DFT results

orthorhombic Ru4Cu (Immm) was studied in SCAN+rVV10, where its DOS near EF (about ±0.2 eV) equals 0.981 states/eV per atom.

monoclinic Y2Cr2C3 (C2/m) (under biaxial strain of -2% in the (001) plane) was studied in r2SCAN+rVV10+SOC, where its DOS near EF (about ±0.2 eV) equals 0.578 states/eV per atom.

Within MACE-MPA-0 (machine-learned potential), Al2S3 (I41md) is found to have a VRH shear modulus G of 17.80 GPa, a Young's modulus E in the Hill approximation of 45.07 GPa, an elastic constant C11 of 79.09 GPa, an elastic constant C12 of 12.41 GPa, an elastic constant C13 of 13.12 GPa and an elastic constant C33 of 56.41 GPa.

LiNbIrAl (F-43m) was studied in WC, where its bulk modulus B equals 178 GPa.

Within LDA, cubic CsHgCl3 (Pm-3m) (in the CsPbCl3 lattice) is found to have a DOS near EF (about ±0.2 eV) of 0.225 states/eV per atom, a VRH shear modulus G of 8.93 GPa, a Young's modulus E in the Hill approximation of 22.16 GPa, an elastic constant C11 of 27.11 GPa, an elastic constant C12 of 7.84 GPa and a Poisson's ratio (Voigt–Reuss–Hill average) of 0.241.

cubic TiReFe4 (F-43m) was studied in WC, where its DOS near EF (about ±0.2 eV) equals 1.662 states/eV per atom, its spin polarization P close to the Fermi level equals -5.88 % and its largest on-site spin moment equals 1.636 μB.

orthorhombic Ge4SeTe3 (Pmc21) was studied in r2SCAN+rVV10, where its formation energy equals -0.1 eV atom⁻¹.

Within HSE06, orthorhombic YNiGe2 (Cmcm) (under biaxial strain of +3% in the (010) plane) is found to have a DOS near EF (about ±0.2 eV) of 0.300 states/eV per atom.

monoclinic MgHgZn2TeSe3 (Cm) (Cm-ordered, unlike-pair fraction 67%) was studied in HSE06, where its calculated Eg equals 1.8 eV.

tetragonal Mo2FePt9 (P4/mmm) was studied in BLYP (remark: doubtful), where its DOS near EF (about ±0.4 eV) equals 1.094 states/eV per atom, its spin polarization P close to the Fermi level equals -36.52 % and its largest on-site spin moment equals 3.146 μB.

Within r2SCAN+D3(BJ), tetragonal MgSc4Al5 (P4/mmm) (under biaxial strain of +3% in the (001) plane) is found to have a DOS near EF (about ±0.2 eV) of 0.564 states/eV per atom, a strain energy of 5.925 meV per atom and a mean in-plane stress σ∥ (positive = tensile) of 0.700 GPa.

Within B3LYP, monoclinic K2Zr2O5 (C2/m) is found to have an onset of the high-absorption region (α ≥ 10/μm) of 6.733 eV, a spectral reflectance at 589 nm of 7.343 %, a real part of the complex refractive index at 589 nm of 1.743, an extinction coefficient k at 589 nm of 0.000, a real part of the complex refractive index at 193 nm of 2.221 and an extinction coefficient k at 193 nm of 0.040.

Mg3Hg2S3Te2 (I-4m2) was studied in MS2 (remark: doubtful), where its directional harmonic mean hole mass ⟨1/mh*⟩⁻¹ equals 0.345 m_0.

hexagonal Sr3Sb2P (P-62m) (in the Ba3Sb2P lattice) was studied in HSE06, where its calculated Eg equals 0.5 eV.

Within PET-OMat-S (machine-learned potential), tetragonal V2Fe3Al (P4/mmm) is found to have an elastic constant C44 of 98.54 GPa, a Poisson's ratio (Voigt–Reuss–Hill average) of 0.287, a longitudinal sound velocity vl (polycrystalline) of 6.652 km/s, a vt (polycrystal) of 3.635 km/s and a Debye temperature from elastic wave velocities of 530.5 K.

Within r²SCAN, tetragonal Co3Ni (I4/mmm) (uniaxial strain ε = +2% along [110]) is found to have a DOS near EF (about ±0.2 eV) of 0.794 states/eV per atom, a spin polarization P close to the Fermi level of -66.61 %, a largest on-site spin moment of 1.939 μB, a strain energy of 3.300 meV per atom and an applied uniaxial stress (σ > 0 for tension) of 4.671 GPa.